DFT results

Within DFT (r2SCAN), an In atom (neighbours O at 2.14, 2.22, 2.23, 2.24, 2.26 and 2.29 Å; nearest metal Zn at 2.91 Å; 4.82 Å from the defect) at an O vacancy (charge +1; the missing O was bonded to 1 In and 2 Zn; nearest metals Zn at 1.7 Å, Zn at 1.9 Å, In at 2.4 Å, In at 3.4 Å and Zn at 3.6 Å) in amorphous In-Zn-O with In:Zn = 1:1 (remark: a learned potential made the glass; it may ionize in a larger cell; this form is never the stable one in HSE06) is found to have a spin-up minus spin-down s-electron count in the atomic PAW sphere of 0.004 electrons, a p-orbital spin population in the atom's PAW sphere of 0.000 electrons and an atomic d spin population ρ_d within the PAW radius of 0.000 electrons.